compound; space group; case; theory; remark; volume [Å³ per atom]
MoIr5; Cmmm, orthorhombic; at 8 GPa; PET-OMat-S (machine-learned potential); -; 14.3
NiInSn; I4/mmm; -; PBEsol; -; 19.1
Al3AsSb2; I-4m2, tetragonal; -1.5% uniaxial strain along [001]; PBEsol+D3(BJ); -; 26.1
CoNi2Ag; R-3m, rhombohedral; -; HSE06; doubtful: the cells may be in different spin or electronic states, so their differences needn't come from the stated change; 13.9